formula & symmetry & system & functional & remark & formation enthalpy [eV/atom] \\
\hline
Ca2TaO4 & I4/mmm, No. 139 & - & RPA@r²SCAN & - & -2.96 \\
Sc5AuAg4 & P4/mmm, No. 123 & - & PET-OMat-S (machine-learned potential) & - & -0.39 \\
TaSeS & R3m, No. 160 & R3m ordering, 25% unlike pairs & LDA & doubtful: it includes the strain energy of another functional's geometry & -1.04 \\
Ba2SrIn3Si3H3 & R3, No. 146 & - & LDA & doubtful: it includes the strain energy of another functional's geometry & -0.42 \\
Au8Li & I4/mmm, No. 139 & - & LDA & - & -0.17 \\
Hf2PtS6 & P-3m1, No. 164 & - & r²SCAN+rVV10 & doubtful: it includes the strain energy of another functional's geometry & -1.43 \\
Lu4P3Bi & Pm-3m, No. 221 & - & HSE & - & -1.41 \\
Ag2BiSbS2Cl4 & Amm2, No. 38 & - & BEEF-vdW & doubtful: it includes the strain energy of another functional's geometry & -0.65 \\